| formula | space group | case | method | remark | result |
|---|---|---|---|---|---|
| K2CuIrH6 | P-3m1 | (11-20) facet, t_film = 11.3 Å | LDA | - | surface energy 0.41 J/m² |
| In5GaP5Sb | Pmm2 | Vac_In (q = 0) (site 5 of 5), 24-atom cell, chemical potentials of the pure elements | r²SCAN+D3(BJ)-ATM | - | defect formation energy 4.60 eV |
| CaLaS2 | - | (110)-oriented slab, film thickness ~12 Å, {100}-oriented with respect to the parent cubic axes, Sr in place of the outermost Ca | MS0 | - | work function 1.52 eV |
| HfSe | I4_1md | - | r2SCAN | doubtful: the k-points may have missed a band edge, or a crossing of bands | theoretical gap between filled and empty levels 0.083 eV |
| Ti5TaIr2 | P-4m2 | Ni_Ir, substituted fraction x = 1/8 | MACE-MPA-0 (machine-learned potential) | - | substitution energy 1.46 eV |
| MgFeIr2 | Fm-3m | (110) surface, 6.4 Å film | PBEsol | - | net moment 0.81 μB per atom |
| ZrRh26 | Fm-3m | - | r2SCAN | - | lattice constant a 11.46 Å |
| La2Cr2C3 | C2/m | Cu_Cr, substituted fraction x = 1/8 | LDA | - | density of states within about 0.4 eV of the Fermi level 0.661 states/eV per atom |
| SrNi2Zn3 | P6/mmm | Pt_Ni, substituted fraction x = 1/12 | PBEsol | - | substitution energy -1.05 eV |
| RhCuSe4 | P2/m | Zn_Cu, substituted fraction x = 1/4 | AM05 | doubtful: it includes the strain energy of another functional's geometry | substitution energy -0.18 eV |
| LaAg2Zn10 | P-1 | - | r2SCAN | - | lattice constant a 5.245 Å; lattice constant b 6.904 Å; lattice constant c 6.938 Å |
| CsRbAuCl | R3m | (11-20) facet, t_film = 7.2 Å | PBEsol | - | electron affinity 1.86 eV |
| MgAl2Se4 | I-42m | Cl_Se, substituted fraction x = 1/20 | PBEsol | - | lattice constant a 5.474 Å; lattice constant c 11.60 Å; mean distance from the doped site to its 3 nearest neighbours 2.489 Å; change in volume per atom 0.433 % |
| HfTaAg | P4/nmm | Zr_Ta, substituted fraction x = 1/8 | PBEsol | - | density of states within about 0.4 eV of the Fermi level 0.818 states/eV per atom |
| Zr6C5O | C2/m | - | r2SCAN | - | shortest distance between two atoms 2.293 Å |
| CoCuIn2 | P6/mmm | Cd_In (next to 6 Cu), substituted fraction x = 1/18 | r2SCAN | - | lattice constant a 5.248 Å; lattice constant c 9.005 Å; mean distance from the doped site to its 6 nearest neighbours 2.629 Å; change in volume per atom -0.210 % |